Within DFT (PBEsol), vacancy-ordered double perovskite cesium hexabromohafnate (No. 225) (at the lattice parameters of Cs₂PoBr₆) (remark: without LO-TO splitting) is found to have an ω_max(Γ) of 197 cm-1.
TiHfGe₂O₈ (No. 44) ((001)-plane biaxial strain: +0.75%) was studied in DFT (r2SCAN), where its calculated lowest direct band-gap energy E_dir equals 2.112 eV.